Calculated properties

compound & symmetry & case & method & magnetic moment [μB/atom] \\
\hline
FePt2 & I4/mmm & (001) surface, 11.3 Å film & r2SCAN meta-GGA & 1.33 \\